CaHf2Ir2 (I4/mmm), (100) surface, 8.8 Å film; HSE06; DOS near EF (about ±0.2 eV): 0.666 states/eV per atom
Sc₂AsS (R3̄m), (112̄0) facet, 7.5-Å-thick slab; HSE06; DOS near EF (about ±0.2 eV): 0.438 states/eV per atom
Fe3B (Pnma), (010) surface, 6.5 Å film; PBEsol+SOC; DOS near EF (about ±0.2 eV): 0.850 states/eV per atom; maximum local spin moment: 2.533 μ_B; maximum magnitude of the site-projected orbital moment: 0.064 μ_B
ScMo5 (Cmmm), (100) surface, 11.1 Å film; HISS; DOS near EF (about ±0.2 eV): 0.560 states/eV per atom
Y2ZrIr3 (P63/mmc), (10-10) surface, 4.9 Å film; r²SCAN+SOC; DOS near EF (about ±0.2 eV): 0.949 states/eV per atom
Cu₂PSe₄ (I4̄2m), (101) facet, 4.8-Å-thick slab; LDA; DOS near EF (about ±0.2 eV): 0.694 states/eV per atom
Zr₆C₂N (P4₂/mnm), (110) facet, 7.7-Å-thick slab; PBEsol; DOS near EF (about ±0.2 eV): 0.860 states/eV per atom
NiPd₄Mg₅ (P4/mmm); PBEsol (remark: doubtful); DOS near EF (about ±0.2 eV): 0.304 states/eV per atom
Ag₃SeF₂ (Immm); TM; DOS near EF (about ±0.2 eV): 0.269 states/eV per atom
Hf2RhZn, (110) film, about 9 Å thick, with Au for the outermost Rh; HSEsol; DOS near EF (about ±0.2 eV): 0.758 states/eV per atom
Co3Zn (P-6m2), (11-20) surface, 5.0 Å film; HSE06 (remark: doubtful: the cells may be in different spin or electronic states, so their differences needn't come from the stated change); DOS near EF (about ±0.2 eV): 0.204 states/eV per atom; spin polarisation in the vicinity of the Fermi level: 13.43 %; maximum local spin moment: 2.159 μ_B
Sn₂Ni₃CuAu (Cm), (010) facet, 7.8-Å-thick slab; PBEsol; DOS near EF (about ±0.2 eV): 0.701 states/eV per atom
beta-ZrSi, (100) facet, 7.5-Å-thick slab; PBEsol; DOS near EF (about ±0.2 eV): 0.742 states/eV per atom
CuNiLaCa (Amm2), (010) facet, 5.9-Å-thick slab; HSEsol; DOS near EF (about ±0.2 eV): 0.608 states/eV per atom
Al₃Cu₂Ni₂ (R3m), (112̄0) facet, 4.0-Å-thick slab; PBEsol; DOS near EF (about ±0.2 eV): 0.893 states/eV per atom
TiNiSi2, (100) film, about 11 Å thick (on the ordered crystal's own axes), with Ta for the outermost Ti; rev-vdW-DF2; DOS near EF (about ±0.2 eV): 0.664 states/eV per atom
Cu₃Ni₂Pt (P3m1), (112̄0) facet, 3.9-Å-thick slab; r²SCAN; DOS near EF (about ±0.2 eV): 0.684 states/eV per atom; spin polarisation in the vicinity of the Fermi level: -49.00 %; maximum local spin moment: 1.001 μ_B
Mo₅V₄ (I4/mmm), (110) facet, 19.4-Å-thick slab; HSEsol; DOS near EF (about ±0.2 eV): 0.565 states/eV per atom
D019 SnTi₃ (P6₃/mmc), (101̄0) facet, 10.1-Å-thick slab; HSE06; DOS near EF (about ±0.2 eV): 0.948 states/eV per atom
Zr3Au3Cu2 (P-62m); r²SCAN+D3(BJ)-ATM; DOS near EF (about ±0.2 eV): 0.930 states/eV per atom
Ru2RhPt (P4mm), (110) surface, 3.8 Å film; BEEF-vdW; DOS near EF (about ±0.2 eV): 1.761 states/eV per atom
ZnAgScY (F4̄3m), (110) facet, 7.3-Å-thick slab; r²SCAN; DOS near EF (about ±0.2 eV): 0.965 states/eV per atom
In₂PtIrMg₄ (P6̄m2), (112̄0) facet, 11.5-Å-thick slab; LDA; DOS near EF (about ±0.2 eV): 0.554 states/eV per atom
NiPt₂W (I4/mmm), (100) facet, 9.5-Å-thick slab; PBEsol; DOS near EF (about ±0.2 eV): 0.745 states/eV per atom